First-principles data

When a neutral Ni-site vacancy (V_{Ni}) in ZnCuRhNi [F-43m] (μ_Ni at the Ni-rich limit) is calculated with DFT-r2SCAN, the defect formation energy (no ionic relaxation) is 1.04 eV and the change in net magnetic moment is -0.4 Bohr magnetons.